V₄Rh₄Co (No. 139), Pd atom occupying a Rh lattice site (Pd_Rh), 1 out of 12
functional: r²SCAN
lattice parameter along the a axis: 8.045 Å
length of lattice vector c: 3.651 Å
average of the 12 shortest interatomic distances from the doping site: 2.647 Å
volume change per atom: 0.243 %

Fr₄TlF₅ (No. 79), neutral F vacancy (V_F) (5-fold site), 40-atom simulation cell, with respect to the elemental phases
functional: PBEsol
ΔE_f: 4.97 eV

BaAg₂SiSTe₃ (No. 8), Sb atom occupying a Si lattice site (Sb_Si), 1 out of 4
functional: PBEsol
calculated largest spacing between adjacent energy levels near the Fermi level: 0.236 eV
calculated gap between the highest occupied and lowest unoccupied levels: 0.000 eV

La₅Zn₂Sn (No. 140), neutral La vacancy (V_La) (14-fold site), 32-atom simulation cell, with respect to the elemental phases
functional: HSE06
remark: doubtful: it includes the strain energy of another functional's geometry
ΔE_f: 1.74 eV

MnCr₂TeO₈ (No. 65), (010)-oriented surface, 9.6-Å-thick slab
functional: HSE06
remark: not the ground state
net magnetization: 0.75 Bohr magnetons per atom

La₂BiS (No. 166)
functional: vdW-DF3-opt1
N(E) within ~0.4 eV of E_F: 0.463 states/eV per atom

TbNiAl2 (Cmcm), (001) surface, 3.4 Å film
functional: PBEsol
net magnetization: 1.45 Bohr magnetons per atom

InGa₂AlSb₄ (No. 111), Hg atom occupying a Ga lattice site (Hg_Ga), 1 out of 8
functional: r²SCAN
remark: doubtful
substitution energy E_sub: 0.89 eV

RuBr₃ (No. 193)
functional: optB86b-vdW
N(E) within ~0.4 eV of E_F: 0.733 states/eV per atom

Heusler NbNi2Ga (Fm-3m)
functional: MACE-MPA-0 (machine-learned potential)
average volume per atom: 13.5 A^3/atom

MgScPt (No. 157), Pd atom occupying a Pt lattice site (Pd_Pt) (next to 6 Mg and 3 Sc), 1 out of 18
functional: r²SCAN
substitution energy E_sub: 0.95 eV

Ru2Ge3 (P-4c2), Ti substituting for Ru (site 1 of 3), 1 in 16
functional: r²SCAN
substitution energy E_sub: 1.32 eV